Computed values

Crystal	Symmetry	System	observed	Method	Remark	Surface energy [J/m²]
LiInP	P-3m1, #164	(01-12) slab	-	r²SCAN	-	0.59
B1 hafnium carbide	-	(100) slab	HfC (phase not stated): mean surface energy 2.13 J/m² (1723 K, multiphase equilibrium)	r²SCAN	-	1.86
Na8Li(CN2)3(N3)3	P4/mmm	(211) surface	-	r²SCAN	-	0.45
Sn(C2H6)(HF)2F2·2H2O	P1, #1	(110) slab	-	r²SCAN+rVV10	perhaps lowered by a distortion	0.30
La6Ni6P16S	R3m, #160	(01-12) slab, spin polarization neglected	-	r²SCAN	-	1.11
Lu3GaN	Pm-3m, #221	(110) slab	-	r²SCAN	-	1.46
Y3Si5	P-62m, #189	(10-10) slab	-	r²SCAN	-	0.91
GeSbTe	P3m1, #156	(01-13) slab	-	r²SCAN+rVV10	-	0.42
Pd5Au2O8	P21/c	(100) surface	-	r²SCAN	may be polar	1.27
Sc3SnB	Pm-3m, #221	(100) slab	-	r²SCAN	-	1.42
Ti2SiC MAX phase	-	(10-10) slab	-	r²SCAN	-	1.93
α-PbO2-type titanium dioxide	-	(111) slab	TiO2 (rutile, P42/mnm): mean surface energy 2.2 J/m² (calorimetry)	r²SCAN	-	1.05
vanadium monoxide	P63/mmc, #194	(10-12) slab	-	r²SCAN	-	1.92
Ti3NbC4	I4/mmm	(001) surface	-	r²SCAN	-	1.69
tantalum monoboride	I41/amd, #141	(110) slab	-	r²SCAN	-	3.35
MgCu2-type BaPd2	-	(111) slab	-	r²SCAN+rVV10	-	1.07
Zr3TiN4	P-3m1	(10-11) surface	-	r²SCAN	-	2.13
Al7O3N5	R3m, #160	(11-20) slab	-	r²SCAN	-	2.25
Cr4CN3	P-6m2, #187	(11-21) slab	-	r²SCAN	-	2.11
LiCdGa3As4	P-43m	(221) surface	-	r²SCAN+rVV10	may be polar	0.87
ordered W0.5Mo0.5Si2	P4/mmm, #123	(001) slab	-	r²SCAN	-	2.58
Ag3GeS4	I-42m	(101) surface	-	r²SCAN+rVV10	-	0.50
BaLa2O4	Pnma, #62	(302) slab	-	r²SCAN	-	0.80
GeB4Se4	I-4, #82	(341) slab	-	r²SCAN+rVV10	may be polar	0.97
Na2MgMnF6	Pna21, #33	(201) slab	-	r²SCAN+U	-	0.61
Sc2NbB5	Pmma, #51	(001) slab	-	r²SCAN	-	3.28
Sc6Ti2O13	Amm2, #38	(201) slab	-	r²SCAN	may be polar	1.20
Zr3TiPt2N	Fd-3m, #227	(331) slab	-	r²SCAN	-	2.29
Li2CuSb	P4/nmm	(112) surface	-	r²SCAN	-	0.50
silver metasilicate	Cmc21, #36	(100) slab	-	r²SCAN	-	0.42
LiScRhSb	F-43m	(110) surface	-	GGA-PBEsol	-	1.25
ZrTi4InGaC3	R3m, #160	(01-12) slab	-	r²SCAN	-	1.95